the surface step MoOF4* + B* → MoOF3* + BF* on the (110) face of molybdenum was studied in rev-vdW-DF2 (remark: this method missed its lab check), where its activation energy relative to the separately adsorbed reactants equals 0.65 eV. Within RPBE//rev-vdW-DF2, the surface step CH3CHC(O)CHCCHCHCH* + O* → CH3CHC(O)CHCCHCHC* + OH* on the (0001) face of ruthenium is found to have an activation energy relative to the separately adsorbed reactants of 1.51 eV. the reaction H2* + Cl* → HCl* + H* on Rh(111) was studied in optB88-vdW//rev-vdW-DF2 (remark: the same calculation in rev-vdW-DF2 missed its lab check; only an estimate, as no saddle converged), where its activation energy relative to the separately adsorbed reactants equals 1.42 eV. the surface step Ir(CH2CHCH2)* + O* → Ir(CH2CCH2)* + OH* on the (111) face of iridium was studied in rev-vdW-DF2 (remark: this method missed its lab check), where its activation energy relative to the separately adsorbed reactants equals 1.74 eV.